{"formula": "HF-induced Si–Si bond scission in the silicon model cluster Si(SiH3)2F–SiH3 in the aqueous phase", "case": "plus 3 explicit H2O, etchant conc. 1 M, proceeding associatively", "xc": "DLPNO-CCSD(T)/CBS//B3LYP-D4 plus ωB97M-V/SMD solvation", "remark": "this method missed its lab check", "reactant-complex free energy at 25 °C, referenced to the free reactants [kJ mol⁻¹]": 33.0, "relative Gibbs energy of the intermediate adduct (25 °C, separated reactants taken as zero) [kJ mol⁻¹]": 54.6, "Gibbs free energy of the product complex relative to the separated reactants at 25 °C [kJ mol⁻¹]": -68.1}
{"formula": "H-covered Ge(001)-2×1", "case": "neutral C atom on Ge's site, 1.28 nm² cell", "xc": "r2SCAN+rVV10", "remark": "this method missed its lab check", "segregation energy from the ninth to the top atomic layer, negative if favourable [eV]": -1.28, "ΔE(9→2), negative when favorable [eV]": -0.35, "layer-9-to-layer-3 segregation energy, inter-row position, negative values favour segregation [eV]": 0.50, "segregation energy from layer 9 to layer 3 (beneath a dimer row), negative if favorable [eV]": -0.54, "E_seg(9→4), inter-row site, negative = favourable [eV]": 0.33, "E_seg, 9th → 4th layer, under a dimer row (negative if favorable) [eV]": -0.37}
{"formula": "amorphous-phase InGaZnO4", "case": "O atom (bonded to 2 In and 1 Zn at 1.95 to 2.12 Å), no defects, quench #2", "xc": "LAK on r2SCAN geometries", "remark": "such values missed their lab check; a learned potential made the glass", "¹⁷O C_Q [MHz]": 4.31}
{"formula": "SiF3* → SiF2* + F* on the Si-terminated TaSi2(10-12) surface", "xc": "rev-vdW-DF2", "silicon-fluorine distance in the activated complex (bond being broken) [Å]": 2.25, "rigid-slab imaginary frequency at the first-order saddle point, given as a positive number [cm-1]": 43, "Bader charge on the adsorbate in the transition state (net) [e]": -0.86, "ZPE difference between transition state and initial state [eV]": -0.03}
{"formula": "single gas-phase pair of neutral Cl and Sn atoms", "case": "lowest state found, head-on (180° c.m. scattering), c.m. energies", "xc": "scalar-relativistic r2SCAN", "remark": "not checked against measurements", "closest-approach distance at 1 eV [Å]": 1.793, "closest-approach distance at 3 eV [Å]": 1.726, "closest-approach distance at 10 eV [Å]": 1.579, "closest-approach distance at 30 eV [Å]": 1.368, "closest-approach distance at 100 eV [Å]": 1.077, "closest-approach distance at 300 eV [Å]": 0.819}
{"formula": "gas-phase reaction ZnH(NMe2) → ZnH2 + MeN=CH2", "xc": "transition-state theory on r2SCAN-D4//PBE0-D3(BJ)", "remark": "not checked against measurements", "log10 of the first-order rate coefficient at the high-pressure limit, in s⁻¹, at 200 °C": -4.1, "log10 of the first-order rate coefficient at the high-pressure limit, in s⁻¹, at 300 °C": -1.0, "log10 of the first-order rate coefficient at the high-pressure limit, in s⁻¹, at 400 °C": 1.2}
{"formula": "amorphous Si3N4 with surface densities of 4.3 NH2 and 4.3 NH per nm²", "case": "reaction N-[C4H8O]* + RuCp2 → N-Ru(C5H5)* + [C4H8O]C5H5* (RuCp2 = bis(cyclopentadienyl)ruthenium) at a full inhibitor layer of butanal (bound by butanal → C4H8O*; 0.9 per nm²), surface cell area 1.16 nm²", "xc": "r2SCAN+rVV10", "remark": "not checked against measurements; a higher saddle may lie on the way; from a constrained structure, not a true saddle; its edge-sharing tetrahedra may be unusually reactive; one patch of a glass that a learned potential made; the slab has a lower form", "TS energy relative to separated reactants [eV]": 3.10, "activation barrier from the adsorbed state [eV]": 4.02}
{"formula": "a-SiO2 with OH:Si = 1:6 (Si36O75H6 cell)", "case": "one Kr atom, at the bottleneck of one simulation cell, within a ring of 9 Si and 9 O, centered 2.09 Å from the nearest atom of the unperturbed glass, shortest contact Kr···O 2.74 Å", "xc": "r2SCAN on r2SCAN+rVV10 geometries", "remark": "not checked against measurements; the glass is a bond-switching model", "activation energy for permeation, from the gas phase to the top of the easiest path through the glass [eV]": 2.11, "diffusion barrier (highest point on the lowest-barrier path through the glass, relative to the lowest-energy site) [eV]": 2.07}